First-principles data

tetragonal SrZn3Ga [I4mm], neutral zinc vacancy (V(Zn)) (4-fold site), 25-atom cell by r²SCAN -> mean outward shift of the defect site's first shell of neighbours -0.074 Å, largest shift of a host atom 0.266 Å
orthorhombic Cu2ZnSiS4, substitutional niobium on the silicon site (Nb(Si)), 1 in 4 by DD-r2SCANH -> calculated widest gap near the Fermi level 1.604 eV, calculated gap between filled and empty levels 1.604 eV, net spin moment of the cell 1 μB, largest spin moment on one atom 0.739 μB; vs observed: undoped Cu2ZnSiS4 (orthorhombic, wurtzite-derived, Pmn21): band gap = 3.25 eV
tetragonal double perovskite Cs2AgAuCl6, (100) facet, 10.8 Å film by LDA (remark: doubtful: it includes the strain energy of another functional's geometry) -> surface energy 0.26 J/m²
ilmenite CdSnO3, substitutional tantalum on the cadmium site (Ta(Cd)), 1 in 8 by PET-OMat-S (machine-learned potential) -> substitution energy -2.21 eV
monoclinic Ti4Ga2AlGe5 [C2] by r2SCAN+SOC -> density of states within about 0.4 eV of the Fermi level 0.426 states/eV per atom
RhCo2Al4 [R-3m], neutral Rh vacancy, 28-atom cell, from the pure elements by HSE06 (remark: doubtful: it includes the strain energy of another functional's geometry) -> formation energy 3.15 eV
tetragonal CaPd4Sn2 [I4/mcm], (101) facet, 14.5 Å film by PBEsol -> density of states within about 0.2 eV of the Fermi level 0.407 states/eV per atom
rhombohedral Y2Ru3Co [R-3m], substitutional hafnium on the yttrium site (Hf(Y)), 25% Hf by PBEsol -> density of states within about 0.4 eV of the Fermi level 1.084 states/eV per atom, spin polarisation near the Fermi level -12.90 %, net spin moment of the cell 0.842 μB, largest spin moment on one atom 0.557 μB
monoclinic CaSc2Zn9 [C2/m], (100) facet, 8.5 Å film by HISS -> calculated band gap 0.00 eV
monoclinic ordered Hf0.6Ti0.4S2 [C2/m], two-dimensional (2D) nanosheet, 1 layer by HISS -> calculated band gap 1.77 eV
Sc2CoP [Amm2] by PBEsol -> bulk modulus 117 GPa
orthorhombic Ba2HgAsBi [Cmc21], (110) facet, 9.2 Å film by SevenNet-l3i5+D3(BJ) (machine-learned potential) -> surface energy 0.55 J/m²
hexagonal Ca3Pd2In3Ge [P-62m] by SevenNet-0 (machine-learned potential) -> volume 23.8 Å³ per atom
rhombohedral Ag2NiO2 [R-3m] by PBEsol (remark: doubtful) -> spin polarisation near the Fermi level 37.32 %
GeSi4 [I41/amd], (001) surface, 13.7 Å film, hydrogen-capped by HSE06 -> calculated smallest direct gap 1.525 eV
rhombohedral Ba3NiO4 [R-3c] by revPBE0 -> calculated widest gap near the Fermi level 4.377 eV, calculated gap between filled and empty levels 4.377 eV, largest spin moment on one atom 1.538 μB